DFT results

Calculations on a (101̄0)-oriented surface of D019 Ti₃In [P6₃/mmc] (d_slab = 15.2 Å) with HSE yield an electron work function of 4.2 eV. Calculations on AlIn4NAs3Sb [Cm] with r²SCAN yield a ρ of 5.616 g/cm³, an average nearest-neighbor distance of 2.438 Å, a cell length a of 22.03 Å, a b-axis length of 4.051 Å, a lattice constant c of 5.812 Å and an interaxial angle β in the conventional cell of 105.1 deg. Calculations on a (100)-oriented surface of Co1 Ge1 V1 [Pnma] (d_slab = 11.9 Å) with BEEF-vdW yield an electron work function of 4.2 eV. Calculations on the (101) surface of Ir4Al [I4/m] (9.7 Å film) with optPBE-vdW yield a surface energy γ of 2.7 J m-2. Calculations on Ru7 Ta6 [R3̄m] with BEEF-vdW yield a DOS near EF (about ±0.4 eV) of 1.156 states/eV per atom. Calculations on Al1 Fr1 Ge1 [P4/nmm] with HSE yield a DOS near EF (about ±0.2 eV) of 0.076 states/eV per atom. Calculations on W_Mo (next to 9 Ge) in Ge7 Mo3 Si1 Ta1 [Pm] (1-in-6 replacement) with r²SCAN yield a ΔE_sub of 0.6 eV. Calculations on Li_Ag in Ag4 In1 [I4/m] (25% Li substitution) with HSE yield a DOS near EF (about ±0.4 eV) of 0.244 states/eV per atom. With TM, we obtain for the (001) surface of TiPtAu [P4/nmm] (8.5 Å film) a DOS near EF (about ±0.2 eV) of 0.955 states/eV per atom. Calculations on Al_In⁰ (site 5 of 5) in Al1 As1 In5 P5 [Cm] (periodic cell with 36 atoms) with HSE yield a computed largest energy gap near the Fermi level of 1.585 eV and a computed energy gap between occupied and unoccupied states of 1.585 eV. Calculations on Zn_Ga in Ga1 Ir3 Sc2 [P3̄m1] (1-in-6 replacement) with GGA-PBEsol yield a ΔE_sub of 0.6 eV. Calculations on a (100)-oriented surface of Fe5 Ga1 [Cmmm] (d_slab = 5.9 Å) with PBEsol+DMFT yield a computed band gap of 0.0 eV.